r2SCAN+SOC gives a neutral vacancy on the Sc sublattice in Sr₂Sc₂Bi₂S [I4/mmm, No. 139] (relative to the pure elements, supercell of 35 atoms) (remark: doubtful: it includes the strain energy of another functional's geometry) an energy of formation of -0.23 eV.
SG4 predicts that a neutral Ru-on-Ti antisite (next to 1 Al, 8 Ru and 5 Ti) in Ti₅Ru₈Al₃ [P2/m, No. 10] (relative to the pure elements, supercell of 32 atoms) (remark: doubtful: it includes the strain energy of another functional's geometry) has an energy of formation of 2.62 eV.
DFT-HSE06 gives the neutral S self-interstitial in CsVS₂O₈ [P3̄, No. 147] (relative to the pure elements, supercell of 36 atoms) (remark: doubtful: it includes the strain energy of another functional's geometry) an energy of formation of 2.87 eV.
MACE-MPA-0 (machine-learned potential) predicts that a neutral Sc-on-Zr antisite (site 2 of 4) in ScHfZr₆ [Amm2, No. 38] (relative to the pure elements, supercell of 32 atoms) has an energy of formation of -0.07 eV.
DFT-HSE06 gives a neutral B interstitial in ScAl2B3N6 [Cm] (36-atom cell, from the pure elements) (remark: doubtful: it includes the strain energy of another functional's geometry) an energy of formation of 0.64 eV.
BEEF-vdW predicts that a neutral Ni vacancy (next to 4 Fe, 6 Ni and 2 Pt) in Fe3Pt2Ni7 [P4/mmm] (48-atom cell, from the pure elements) (remark: doubtful: it includes the strain energy of another functional's geometry) has an energy of formation of 1.46 eV.
DFT-r2SCAN predicts that a neutral Te vacancy (site 4 of 6) in Cd4HgZnTe6 [Cm] (36-atom cell, from the pure elements) has an energy of formation of 1.98 eV.
rev-vdW-DF2 predicts that a neutral vacancy on the Hg sublattice (site 3 of 5) in MgHg₅SeTe₅ [P1, No. 1] (relative to the pure elements, supercell of 36 atoms) (remark: doubtful: it includes the strain energy of another functional's geometry) has an energy of formation of 1.28 eV.
DFT-PBEsol gives a neutral vacancy on the S sublattice (2-fold site) in TlHfS₂F [P2₁/m, No. 11] (relative to the pure elements, supercell of 30 atoms) an energy of formation of 3.46 eV.
DFT-r2SCAN predicts that a neutral Ga-on-As antisite (site 4 of 4) in In₃Ga₂PAs₄ [Cm, No. 8] (relative to the pure elements, supercell of 30 atoms) (remark: doubtful) has an energy of formation of 2.15 eV.
DFT-HSE06 predicts that the neutral Pt self-interstitial in SrPt₃P [C2/m, No. 12] (relative to the pure elements, supercell of 30 atoms) (remark: doubtful: it includes the strain energy of another functional's geometry) has an energy of formation of 0.79 eV.
r2SCAN+rVV10 predicts that a neutral vacancy on the In sublattice (next to 1 In and 3 Se) in InGaSe₂ [P6̄m2, No. 187] (relative to the pure elements, supercell of 48 atoms) (remark: doubtful) has an energy of formation of 2.88 eV.
PET-MAD-S 1.6 (machine-learned potential) predicts that a neutral vacancy on the Hf sublattice in LaHfGe₃ [P6₃/mmc, No. 194] (relative to the pure elements, supercell of 30 atoms) has an energy of formation of 1.93 eV.
r2SCAN+rVV10 gives a neutral vacancy on the K sublattice in KTaO₃ [C2/m, No. 12] (relative to the pure elements, supercell of 30 atoms) an energy of formation of 4.74 eV.
DFT-PBEsol gives a neutral La-on-Co antisite in LaRuCoB₂ [I4̄m2, No. 119] (relative to the pure elements, supercell of 25 atoms) an energy of formation of 5.05 eV.
PET-OMat-S (machine-learned potential) gives a neutral vacancy on the Pt sublattice in PtCu₆Zn [P4/mmm, No. 123] (relative to the pure elements, supercell of 32 atoms) an energy of formation of 1.91 eV.